{"compound": "trinickel silicide (Ni3Si)", "space_group": "Pm-3m, cubic", "system": "vacancy-mediated migration of cadmium, substitutional on the Ni site, paired with V_Ni", "method": "r2SCAN meta-GGA", "Bader charge of Cd (at the transition state) [e]": 0.18, "magnetic moment of Cd (at the transition state) [μB]": 0, "relaxation volume (at the transition state) [Å³]": 8.1, "shortest Cd-Ni distance (at the transition state) [Å]": 2.48, "shortest Cd-Si distance (at the transition state) [Å]": 2.65}
{"compound": "elementary step Al(C2H5)2* + RuF5* → Al(C2H5)2F* + RuF4* on Al/Ru-terminated RuAl(110)", "method": "rev-vdW-DF2", "remark": "this method missed its lab check; a lower minimum lies just before the saddle; no saddle was found on the path; further bonds break past the saddle; the top lies below the separated reactants or products", "energy of the proposed path's top above the separately adsorbed reactants [eV]": -0.33}
{"compound": "Langmuir–Hinshelwood step Co(tmeda)Cl2* + SiH3* → Co(tmeda)Cl* + SiH3Cl* on Si-terminated CoSi2(111)", "system": "tmeda: tetramethylethylenediamine", "method": "harmonic transition-state theory on RPBE//rev-vdW-DF2", "remark": "only an estimate, as no saddle converged", "log10 of the forward rate constant in s⁻¹ (200 °C, per site at unit coverages)": 7.0, "log10 of the forward rate constant in s⁻¹ (300 °C, per site at unit coverages)": 7.8, "log10 of the forward rate constant in s⁻¹ (400 °C, per site at unit coverages)": 8.3}
{"compound": "polar Pca2₁ phase of Hf0.25Zr0.75O2 with 3.12 cat.% Ba and compensating vacancies on 1.56% of O sites", "system": "zero external stress, one Zr24Hf7BaO63 SQS supercell, one domain, index 1 for the long axis and 3 for the polar axis, pointing along P relative to fluorite", "method": "r2SCAN+rVV10", "clamped-ion piezoelectric constant e33 [C/m²]": 0.60, "internal-strain part of the piezoelectric constant e33 [C/m²]": -2.18, "clamped-ion elastic constant C33 [GPa]": 414}
{"compound": "polar orthorhombic (Pca21) HfO2 with Sr on 3.12% of the cation sites and W on 3.12% of the cation sites", "system": "no applied stress, one quasirandom Hf30SrWO64 supercell, single-domain homogeneous reversal, Pbcm-mediated, O crossing from one side of the cation planes to the other", "method": "HSE06 on r2SCAN+rVV10 geometries", "remark": "not checked against measurements", "switching barrier [meV per formula unit]": 187.1}
{"compound": "gallium zinc oxide (amorphous, 2 Ga per 1 Zn)", "system": "96 O atoms, sample 8, generated by quenching, no defect introduced", "method": "r2SCAN with semicore states", "remark": "such values missed their lab check; a learned potential made the glass", "mean size of the quadrupole coupling C_Q of ¹⁷O (over all) [MHz]": 4.84, "mean size of the quadrupole coupling C_Q of ¹⁷O (over the 87 bonded to 3 metals) [MHz]": 5.06, "mean size of the quadrupole coupling C_Q of ¹⁷O (over the 7 bonded to 4 metals) [MHz]": 2.54}
{"compound": "ordered AlSb0.5As0.5", "space_group": "P-4m2, tetragonal", "system": "gadolinium substitutional on aluminum, alloy with an ordered atomic arrangement", "method": "r2SCAN+rVV10", "Bader charge of the Gd atom (defect charge 0) [e]": 1.62}
{"compound": "Ru(0001) (clean)", "system": "band of the W-F stretch of F bonded to Ru and W (mixed with the skeletal bend at W bonded to five F and three Ru; the lower in wavenumber of 2 such; one mode per cell) at the reacting site after the step WF6 → WF5* + F*, cell area 1.0 nm²", "method": "DFT (PBEsol)", "remark": "not checked against measurements; the product may have lower forms", "infrared intensity (per cell, field normal to the surface) [km/mol]": 0.0}
{"compound": "Si0.5Ge0.5(100)-(2×1):Cl with one Cl per dimer atom", "system": "surface Si atom (bonded to Si and 2 Ge, and to O of the adsorbate; 4.6 Å below the adsorbate-free surface's top heavy atom) beside reacted O3 (split into 2 × O (on Si) and O (on Ge and Si)), adsorption density 0.82 nm⁻²", "method": "r2SCAN on r2SCAN+rVV10 geometries", "remark": "one random arrangement of the alloy; other products may be lower", "Bader charge of Si (ground state) [e]": 1.06, "Bader charge of Si (with the core hole, counting its charge) [e]": 0.17}
{"compound": "Ni in place of one Ti atom 0.6 Å below the Si/Ti-terminated C54-TiSi2(131) surface", "system": "axes a < b < c", "method": "r2SCAN+rVV10 on rescaled rev-vdW-DF2 geometries", "remark": "the same calculation in rev-vdW-DF2 missed its lab check on pure metals", "substitution energy (Ni taken from ferromagnetic solid Ni, Ti returned to solid Ti) [eV]": 1.03, "segregation energy (from the like site 4.6 Å deep, negative if this site is favored) [eV]": -0.92}
{"compound": "Si3N4/Al0.25Ga0.75N system (polar Al0.25Ga0.75N orientations)", "system": "Si atom (bonded to 4 N at 1.68 to 1.85 Å; 2.4 Å from the defect's centre; 1.6 Å into the amorphous Si3N4 from the interface at the N face (000-1) of Al0.25Ga0.75N) at an N vacancy (charge +3; 0.8 Å into the Al0.25Ga0.75N from the interface at the N face (000-1) of Al0.25Ga0.75N) in a stack", "method": "HSE06 ΔSCF", "remark": "atoms' shifts narrowly missed their lab check; one small model of the interface; the frozen core made Si's shifts 12% too large in test molecules", "core-level Si 2p binding-energy shift (relative to the mean line inside the amorphous Si3N4 without the defect) [eV]": 1.71}
{"compound": "(101) face of α-cristobalite SiO2 carrying 4.9 F per nm² and then 4.9 added HF per nm²", "system": "recoil ejection of HF from the surface, HF with no covalent bonds to the surface and its F 1.21 Å below the highest atom, kicked as a whole along the outward normal with 1.106 eV, 1.63 nm² cell, 0 K, single trajectory", "method": "r2SCAN molecular dynamics", "remark": "may be off, as the trajectory didn't conserve energy well", "magnetic moment within the HF's atomic spheres (at 16.3 fs) [μB]": 0.00, "magnetic moment within the HF's atomic spheres (at 32.8 fs) [μB]": 0.00, "magnetic moment within the HF's atomic spheres (at 49.3 fs) [μB]": 0.00, "magnetic moment within the HF's atomic spheres (at 68.8 fs) [μB]": 0.00, "magnetic moment within the HF's atomic spheres (at 92.8 fs) [μB]": 0.00, "magnetic moment within the HF's atomic spheres (at 119.8 fs) [μB]": 0.00}
{"compound": "amorphous In-Ga-Zn-O (In:Ga:Zn = 1:2:1)", "system": "Ga atom (bonded to 4 O at 1.79 to 1.88 Å), sample 5, generated by quenching, no defect introduced", "method": "LAK on r2SCAN geometries", "remark": "such values missed their lab check; a learned potential made the glass", "quadrupole coupling C_Q of ⁷¹Ga [MHz]": -20.9}
{"compound": "reaction Ni(acac)2* → Ni(CH3C(O)CC(CH3)O)(acac)* + H* on Al/Ni-terminated NiAl(110) precovered with 3.0 C2H5 per nm²", "system": "1.64 nm² cell, acac: acetylacetonate", "method": "rev-vdW-DF2", "remark": "this method missed its lab check on clean surfaces' barriers", "activation barrier from the adsorbed reactant [eV]": 1.92, "energy of the transition state less that on the clean surface, both relative to the gas [eV]": 0.02}
{"compound": "GaN(0001), with three F for every four top Ga atoms", "system": "ligand transfer F* + SiCl4 → Cl* + SiFCl3, which hands Cl to a top Ga atom (originally bonded to 3 N and 3 F), 1.40 nm² cell", "method": "RPBE//r2SCAN+rVV10", "remark": "not checked against measurements; other bonds change too; the polar slab has an unscreened field", "reaction energy (from the separated reactants to the separated products) [eV]": -0.48, "reaction energy (from the separated reactants to the adsorbed products, before desorption) [eV]": -0.05, "desorption energy of the gaseous product [eV]": -0.43}
{"compound": "ordered Hf0.5Zr0.5O2", "space_group": "P21, monoclinic", "system": "rhenium substitutional on hafnium, ordered alloy, chemical potentials referenced to the elemental phases", "method": "r2SCAN with HSE06 band edges", "remark": "not checked against measurements", "formation energy with Fermi level in mid gap [eV]": 7.66, "most stable charge with Fermi level in mid gap [e]": 1}
{"compound": "SiC (polytype 4H, P63mc) with 3.8×10²⁰ cm⁻³ of Te impurities at 0.781% occupancy of the C sublattice", "system": "periodic dopant array (neutral), hexagonal site, first shell 4 Si, lattice not relaxed for doping (undoped r2SCAN), Cs point group at the site, without SOC", "method": "LAK on r2SCAN geometries", "remark": "not checked against measurements; another form is close in energy, and other methods may prefer it", "theoretical mean energy of the second-lowest impurity band in the gap (above the valence band edge) [eV]": 2.26, "theoretical bottom of the second-lowest impurity band in the gap (above the valence band edge) [eV]": 2.03, "theoretical top of the second-lowest impurity band in the gap (above the valence band edge) [eV]": 2.38, "filling of the second-lowest impurity band in the gap [%]": 100, "share on Te of the second-lowest impurity band in the gap [%]": 6, "share on Te's neighbors of the second-lowest impurity band in the gap [%]": 25}
{"compound": "4H-silicon carbide", "system": "defect pair of a carbon self-interstitial and a sulfur substitutional on carbon, hexagonal C site, spin moment 1 μB in charge state +1 and 0 μB in charge state 0, metastable in charge state +1", "method": "DD-r2SCAN", "remark": "it has rearranged away from the named sites; such values missed their lab check", "relaxation energy (charge +1, from the geometry of charge 0) [eV]": 0.71, "relaxation energy (charge 0, from the geometry of charge +1) [eV]": 0.96}
{"compound": "perovskite BaTiO3 with 1 La for Ba and 1 Li for Ba in 8 formula units", "system": "lowest arrangement found, stress-free, space group P4mm, pseudocubic axes a ≤ b ≤ c", "method": "PBEsol on r2SCAN+rVV10 geometries", "remark": "not checked against measurements", "mean Born effective charge of O along a [e]": -3.22, "mean Born effective charge of O along b [e]": -3.22, "mean Born effective charge of O along c [e]": -2.77}
{"compound": "gallium zinc oxide (amorphous, 5 Ga per 1 Zn)", "system": "11 O atoms (those within 4 Å of the defect) at an O vacancy (charge +2; the missing O was bonded to 3 Ga; nearest metals Ga at 2.2 Å, Ga at 2.4 Å, Ga at 2.5 Å, Ga at 2.5 Å and Ga at 2.8 Å)", "method": "r2SCAN meta-GGA", "remark": "not checked against measurements; a learned potential made the glass; includes a lasting rearrangement of the glass; without the cell's charged background, about 0.2 eV higher per unit of positive charge", "mean initial-state O 1s binding-energy shift (relative to the same atoms without the defect) [eV]": -0.07}
{"compound": "diniobium nitride (Nb2N)", "space_group": "P-31m, trigonal", "system": "chlorine in an interstitial position, kick-out configuration with Cl on the N site, in equilibrium with 1 bar Cl2, provided no compound precipitates", "method": "PBEsol on rescaled r2SCAN geometries", "remark": "not checked against measurements; the lowest interstitial has a host atom off its site, which may take a high barrier to reach; in the undisturbed crystal it would dissolve less, bind to vacancies more strongly and perhaps move faster", "log10 of the solubility in Cl atoms per host atom (100 °C)": -51.5, "log10 of the solubility in Cl atoms per host atom (400 °C)": -30.7, "log10 of the solubility in Cl atoms per host atom (800 °C)": -21.0}
{"compound": "polar Pca2₁ phase of Hf0.5Zr0.5O2 with 3.12 cat.% Ba and compensating vacancies on 1.56% of O sites", "system": "(111) film, -2% biaxial strain, Zr16Hf15BaO63 SQS cell, homogeneous polarization switching with polar and spacer layers interchanged", "method": "DFT (PBEsol)", "remark": "not checked against measurements", "switching barrier [meV per formula unit]": 48.5, "energy of the reversed state relative to the start, with the dopants left in place [meV per formula unit]": 37.5, "spontaneous polarization (half the charge switched along c) [μC/cm²]": 51.0}
{"compound": "reaction Hf(CH3O)(MeCp)(CH3)* → Hf(CH3O)(CH3)* + (MeCp)* on Hf/N-terminated HfN(100)", "method": "RPBE//rev-vdW-DF2", "activation barrier from the adsorbed reactant [eV]": 1.60}
{"compound": "gaseous Sc(allyl)3", "system": "name: tris(allyl)scandium", "method": "binary-encounter-Bethe (BEB) theory on G0W0 levels//ωB97X-D3(BJ)", "remark": "not checked against measurements", "electron-impact ionization rate coefficient (Maxwellian electrons, kT = 2 eV) [m³/s]": 1.8e-15, "electron-impact ionization rate coefficient (Maxwellian electrons, kT = 3 eV) [m³/s]": 1e-14, "electron-impact ionization rate coefficient (Maxwellian electrons, kT = 5 eV) [m³/s]": 5.1e-14, "electron-impact ionization rate coefficient (Maxwellian electrons, kT = 10 eV) [m³/s]": 2.3e-13}
{"compound": "tetragonal strontium titanium oxide", "system": "molybdenum substitutional on titanium, charge state +2", "method": "r2SCAN meta-GGA", "remark": "such values missed their lab check", "initial-state O 1s binding-energy shift from the perfect crystal (mean over 3 atoms 1.9 Å from the defect's centre, the lower in value of 2 sorts there) [eV]": 0.62, "initial-state O 1s binding-energy shift from the perfect crystal (mean over 3 atoms 1.9 Å from the defect's centre, the higher in value of 2 sorts there) [eV]": 0.68, "initial-state O 1s binding-energy shift from the perfect crystal (mean over 2 atoms 4.3 Å from the defect's centre) [eV]": 0.09}
{"compound": "scandium trialuminide (Al3Sc)", "space_group": "Pm-3m, cubic", "system": "L12 structure, tension along [111] at a constant pressure of 4 GPa, other stresses relaxed, stress and strain taken relative to the hydrostatic state", "method": "r2SCAN meta-GGA", "true tensile stress (at 15% tensile strain) [GPa]": 19.4}
{"compound": "isolated Ni adatom on a 1T-SnS2 monolayer", "method": "transition-state theory on rev-vdW-DF2 with r2SCAN+rVV10's prefactor", "remark": "the same calculation in r2SCAN+rVV10 missed its lab check on barriers", "rate per path of hopping in the easiest direction (25 °C) [s⁻¹]": 9.2e-12, "rate per path of hopping in the easiest direction (100 °C) [s⁻¹]": 6.3e-07, "rate per path of hopping in the easiest direction (250 °C) [s⁻¹]": 0.21, "rate per path of hopping in the easiest direction (400 °C) [s⁻¹]": 240}
{"compound": "amorphous HfSiO4", "system": "reaction Hf-O + HBr → Hf-Br + H-O of one molecule with one Hf-O bond, at one 1.99 Å bond picked for a low transition state, with the attacked Hf bonded to 5 O, and the leaving O to 1 Si and 1 Hf at an angle of 109° to the bond", "method": "transition-state theory on r2SCAN+rVV10", "remark": "not checked against measurements; a learned potential made the glass; may be several orders of magnitude too high; the search is unsure in glasses with a metal; the attacked bond doesn't fully break; no tunnelling or back reaction", "log10 of the rate constant in s⁻¹ (once the molecule is beside the bond, 25 °C)": 8.2, "log10 of the rate per bond in s⁻¹ (in equilibrium with the gas at 1 bar, 25 °C)": 8.1}
{"compound": "indium gallium oxide (amorphous, 1 In per 2 Ga)", "system": "O atom (of a hydroxyl; neighbours Ga at 1.85 Å (which has 4 O), In at 2.20 Å (6 O); H at 1.003 Å; 1.0 Å from the defect) at interstitial H (charge +1; as a hydroxyl; nearest metals Ga at 2.4 Å, Ga at 2.5 Å, In at 2.6 Å, Ga at 2.9 Å and In at 3.3 Å), 1 eV smearing, energy calibration from the experimental ZnO peak position", "method": "LAK with a full core hole on r2SCAN geometries", "remark": "such values missed their lab check; a learned potential made the glass; includes a lasting rearrangement of the glass", "onset of the O K-edge absorption (where the cross-section reaches 0.25 Mb) [eV]": 533.36, "centroid of the O K-edge absorption (over 528 to 548 eV) [eV]": 539.59, "peak energy of the O K-edge absorption (1st of 3 peaks) [eV]": 534.9, "peak energy of the O K-edge absorption (2nd of 3 peaks) [eV]": 539.0, "peak energy of the O K-edge absorption (3rd of 3 peaks) [eV]": 542.9}
{"compound": "low-density amorphous InGaZnO4 (5.53 g/cm³)", "system": "O atom (neighbours Zn at 1.96 Å (which has 4 O), Zn at 2.09 Å (4 O), In at 2.11 Å (5 O), In at 2.30 Å (5 O)), quenched structure 7, no defects, broadening of 1 eV, energy axis shifted so the ZnO peak matches experiment", "method": "r2SCAN with a full core hole", "remark": "not checked against measurements; a learned potential made the glass", "peak cross-section of the O K-edge absorption (1st of 2 peaks) [Mb]": 1.08, "peak cross-section of the O K-edge absorption (2nd of 2 peaks) [Mb]": 0.97}
{"compound": "β-Si3N4(0001) surface with 6.0 NH2/nm² and 6.0 NH/nm²", "system": "reaction N-H* + Ga(NMe2)3 → N-Ga(NMe2)2* + HNMe2 (first ligand exchange), 1.50 nm² supercell", "method": "HSE06-D3(BJ)//r2SCAN+rVV10", "remark": "not checked against measurements", "adsorption energy before reaction (negative if bound) [eV]": -1.22, "reaction energy (from the separated reactants to the separated products) [eV]": -0.53, "reaction energy (from the separated reactants to the separated products, at the best site found) [eV]": -0.89, "reaction energy (from the separated reactants to the adsorbed products, before desorption) [eV]": -1.66, "desorption energy of the gaseous product [eV]": 1.13}
{"compound": "gaseous Pt(C2H4)(CO)2", "system": "name: dicarbonyl(ethylene)platinum", "method": "binary-encounter-Bethe (BEB) theory on G0W0 levels//ωB97X-D3(BJ)", "remark": "not checked against measurements", "peak total electron-impact ionization cross section [Å²]": 18.6, "electron energy at the peak of the ionization cross section [eV]": 79}